{"compound": "trigonal BaSi2", "space_group": "P-3m1", "method": "HISS", "DOS within ~0.4 eV of EF [states/eV per atom]": 0.196}
{"compound": "Au7Ag2", "space_group": "P-31m", "method": "HISS", "remark": "doubtful", "DOS within ~0.4 eV of EF [states/eV per atom]": 0.273}
{"compound": "Fe3Al4", "space_group": "C2/m", "system": "gold on the iron site (next to 8 Al and 4 Fe), doped with 11.1% gold", "method": "DFT (LDA)", "DOS within ~0.4 eV of EF [states/eV per atom]": 0.701, "spin polarization near the Fermi level [%]": -28.50, "net μ_spin per cell [Bohr magnetons]": 11.39, "highest spin moment of any atom [Bohr magnetons]": 1.613}
{"compound": "B2 TiRu", "space_group": "Pm-3m", "system": "Na substituting for Ti, 3.7% Na", "method": "rMS-RPBEl", "DOS within ~0.4 eV of EF [states/eV per atom]": 0.259}
{"compound": "Y4Co3Ga", "space_group": "Pmm2", "method": "DFT-PBEsol", "DOS within ~0.4 eV of EF [states/eV per atom]": 1.026, "spin polarization near the Fermi level [%]": -15.23, "highest spin moment of any atom [Bohr magnetons]": 0.715}
{"compound": "Sr2TiOsO6", "space_group": "Fm-3m", "system": "nitrogen on the oxygen site, substitution level 1/18", "method": "DFT-PBEsol", "DOS within ~0.4 eV of EF [states/eV per atom]": 0.393}
{"compound": "D019 WIr3", "system": "palladium on the iridium site, substitution level 1/18", "method": "DFT-PBEsol", "DOS within ~0.4 eV of EF [states/eV per atom]": 0.588}
{"compound": "Au4AgCu2", "space_group": "Pbam", "system": "neutral copper on the gold site (11-fold site), 28-site supercell", "method": "r2SCAN+SOC", "DOS within ~0.4 eV of EF [states/eV per atom]": 0.306}